Computed values

## GeBO2 [C2], compare: mixture
PBEsol against the same mixture relaxed again results
PBEsol decomposition energy ΔE_decomp (compound minus competing-phase mixture): 108 meV per atom

## Cl6Fr2InNa [Fm-3m, #225], compare: mixture
PBEsol against the same mixture relaxed again results
PBEsol decomposition energy ΔE_decomp (compound minus competing-phase mixture): -20 meV per atom